compound & space group & functional & Hill-averaged shear modulus G$_{H}$ [GPa] & VRH Young's modulus [GPa] & elastic constant C$_{11}$ [GPa] & elastic constant C$_{12}$ [GPa] & elastic constant C$_{13}$ [GPa] & elastic constant C$_{33}$ [GPa] \\
\hline
Zn$_{2}$Cd$_{3}$MgO$_{6}$ & #156 & SevenNet-0 (machine-learned potential) & 24.41 & 67.89 & 135.7 & 82.63 & 83.74 & 165.3 \\